Simulation summary

* amorphous InGaZnO4, O atom (neighbours Ga at 1.84 Å (which has 4 O), Ga at 1.95 Å (5 O), In at 2.12 Å (6 O)), defect-free, quenched sample 7, rearranged to a lower form, 1 eV broadening, energy scale calibrated to ZnO's measured peak: r2SCAN with half a core hole (remark: not checked against measurements; a learned potential made the glass) maximum cross-section σ_max of the 1st of 3 O K-edge absorption peaks 1.02 Mb, absolute height of the 2nd of 3 peaks in the oxygen K-edge absorption spectrum 0.94 Mb, σ_peak (O K-edge XAS, peak 3 of 3) 0.83 Mb